DFT (PBE) gives Mg3VAl9Si5 (P-62m) an E_f of -0.01 eV/atom. DFT (PBEsol) gives rhombohedral scandium manganese sulfide ScMn3S4 (R-3m) an E_f of -0.85 eV/atom. DFT-LDA predicts that GaAsO3 (R3m) has an E_f of -1.73 eV/atom. DFT-LDA predicts that hexagonal uranium arsenide (P6_3/mmc) has an E_f of 0.10 eV/atom. When UAs (Fm-3m) is measured, the formation enthalpy is -234.3 kJ/mol (298 K). MS2 gives rhombohedral ordered In0.25Al0.75P0.25Sb0.75 (R3m) (remark: doubtful: it includes the strain energy of another functional's geometry) an E_f of -0.24 eV/atom. PET-OMat-S (machine-learned potential) gives Fe4RhGa5 (P4/mmm) an E_f of -0.16 eV/atom. N12 predicts that Mo3CAs (Cmcm) has an E_f of -0.26 eV/atom. HSE06 hybrid DFT predicts that rhombohedral Be3Mg2SSe4 (R3m) has an E_f of -1.06 eV/atom. MS2 predicts that trigonal Al5InAs3P3 (P3m1) (remark: doubtful: it includes the strain energy of another functional's geometry) has an E_f of -0.59 eV/atom. PET-MAD-S 1.6 (machine-learned potential) gives monoclinic rubidium tin telluride Rb2Sn3Te5 (C2/m) an E_f of -0.61 eV/atom. RPA@PBEsol gives Fe3Ge (Fm-3m) (spins ferromagnetic) (remark: doubtful: it includes the strain energy of another functional's geometry) an E_f of -0.08 eV/atom. HSE06 hybrid DFT gives monoclinic molybdenum tantalum tin sulfide MoTaSnS6 (Cm) (remark: doubtful: it includes the strain energy of another functional's geometry) an E_f of -0.71 eV/atom.